We ran RPBE on a regular Ga-O bond near the interface of Al2O3 on GaN(0001) (0.1 Å into the amorphous Al2O3 from interface 1, the Ga face, (0001), of GaN against Al2O3, total charge 0, reaction: among the atoms of Ga-O + HF, a step that breaks Ga-O, Al-F, O-H and Al-F and forms Ga-F, O-H, O-Al and O-Al) (remark: one path at one site in one model; a more direct path may be much lower; not checked against measurements) and found that its transition-state energy, ETS, with the bare neutral site and HF in the gas phase as the energy zero is 1.78 eV.